clean TiN(100) versus NH2/NH-terminated amorphous Si3N4 (4.3 and 4.3 nm⁻², respectively), initial uptake of bis(ethylcyclopentadienyl)ruthenium after the inhibitor butylamine (100 Pa; a full layer wherever it stays), at 10 Pa precursor | transition-state theory on optB88-vdW//r2SCAN+rVV10 (no better than guessing on published processes) (remark: r2SCAN+rVV10 missed its lab check on sticking probabilities; first steps on ideal surfaces, not a film's selectivity; one patch of a glass that a learned potential made; the slab has a lower form; this approach missed its lab check on selectivity; uptake on Si3N4 is rough; uptake on TiN(100) is rough) | log10 of the uptake rate on TiN(100) over that on Si3N4 (250 °C): -10.8 | log10 of the uptake rate on TiN(100) over that on Si3N4 (350 °C): -7.5